Simulation summary

Formula	Space group	Functional	Result	measured
NbMn3Os	P21	r2SCAN	magnetic moment 0.01 μ_B/atom	-
cubic SnAuMn	F-43m	r2SCAN	shear elastic modulus 28 GPa; modulus of elasticity 76 GPa	-
monoclinic Fe6H	C2/m	r2SCAN	heat of formation 0.02 eV per atom	-
monoclinic AgNi3As3	C2/m	r²SCAN+rVV10	heat of formation -0.23 eV per atom	-
orthorhombic Mn2MgTe3	Cmc21	r²SCAN+rVV10	atomic volume 31.8 Å³ per atom	-
tetragonal Au4Cu14Li5As2Cl3	P4/mmm	HSE06	theoretical band gap Eg 0.00 eV	-
tetragonal IrFe2B2	P4/mbm	r2SCAN	magnetic moment 0.00 μ_B/atom	-
orthorhombic Mg2SiO4	Cmc21	r2SCAN	shear elastic modulus 103 GPa; modulus of elasticity 261 GPa	Mg2SiO4 (gamma): shear modulus = 119 GPa; Mg2SiO4 (orthorhombic, Pnma): Young's modulus = 201 GPa (293 K, polycrystal average from single-crystal data)